DFT results

Compound & Symmetry & System & Functional & Result \\
\hline
Ag$_{2}$Au$_{3}$In$_{4}$ & P3m1, #156 & neutral indium on the silver site ($\mathrm{In_{Ag}}$) (10-fold site), 36-atom supercell, referenced to the pure elements & PET-MAD-S 1.6 (machine-learned potential) & formation energy -0.71 eV \\
Ba$_{2}$MgSn$_{6}$ (10$\bar{1}$0) surface & P$\bar{3}$m1, #164 & 12.0 Å thin film & MVS & work function 2.84 eV \\
MgO$_{4}$Zn$_{3}$ & Cc, #9 & neutral zinc vacancy ($\mathrm{V_{Zn}}$) (site 2 of 3), 32-atom supercell, referenced to the pure elements & PBEsol & formation energy 5.76 eV \\
NbRu$_{3}$ & - & (0001)-cut slab, thickness ≈ 9 Å, Pt substituted for the outermost Ru & rev-vdW-DF2 & work function 5.45 eV \\